At the r2SCAN level, In6AlP4As3 [R3m] shows an average electron effective mass of 0.06 mₑ.